Calculated properties

- SiH3N(CH3)2 on the Si-terminated PtSi(011) surface (axes b < a < c) with a precoverage of 5.1 F per nm², cell cross-section 1.58 nm^2: rev-vdW-DF2 shortest bond from adsorbate H to surface Pt 1.88 Å, C-N bond length within the adsorbate 1.46 Å, N-Si bond length within the adsorbate 1.70 Å, longest Si-H bond length within the adsorbate 1.63 Å